First-principles data

| Compound | Symmetry | Case | Functional | Remark | Result |
|---|---|---|---|---|---|
| Ga4Al2P5As | Pmm2 | - | PBE0 | - | theoretical widest band gap in the vicinity of the Fermi level 2.761 eV; theoretical energy gap between occupied and unoccupied states 2.761 eV |
| LiBiCl4 | C2/m | 2D slab, 1-layer-thick film | DFT-LDA | - | ionization energy 7.46 eV |
| ScIn3O6 | Pc | - | hybrid DFT (HSE06) | - | theoretical band gap 3.38 eV |
| Ta3Al5 | P4/mmm | gallium replacing aluminum (next to 8 Al and 4 Ta), 1 out of 20 | DFT (PBEsol) | - | unit cell dimension a 3.937 Å; c lattice constant 8.273 Å; average nearest-neighbor distance at the 12-coordinate dopant site 2.832 Å; volumetric strain based on volume per atom -0.025 % |
| CaNiGeH (100) surface | P4/nmm | 7.9-Å-thick slab | DFT (PBEsol) | - | film thickness measured between the outermost atomic centers 6.147 Å; minimum distance between any two atoms 2.230 Å |
| TiPBr | P3m1 | - | PBE+D3(BJ) | - | unit cell dimension a 3.491 Å; c lattice constant 5.893 Å |
| W2CO | P3m1 | - | DFT (PBEsol) | - | theoretical band gap 0.00 eV |
| GaAlP2 | R3m | nickel replacing aluminum, 1 out of 7 | DFT-LDA | doubtful: it includes the strain energy of another functional's geometry | energy of substitution 2.52 eV |